ZrPt7Ge2 in #69, substitutional Cu on the Pt site (10-fold site), on 1 of 21 sublattice sites by r2SCAN => substitution energy 0.87 eV
Cs2TaSI5 in I4mm, Br substituting for S, 1 in 4 by PET-OMat-S+D3(BJ) (machine-learned potential) => substitution energy -0.24 eV